Simulation summary

We ran r2SCAN + Kubo-Greenwood on PBEsol geometries on randomly placed Si atoms on V sites in VSi2 (P6222) (3.2 per 100 lattice sites, or 10% of the V sites, atoms at rest, averaged over directions) (remark: not checked against measurements; the host has few or slow carriers, so it may be off severalfold) and found that its electrical resistivity in the T → 0 limit is 158 micro-ohm cm and its residual electrical resistivity normalized by defect concentration is 50 μΩ cm per % of sites.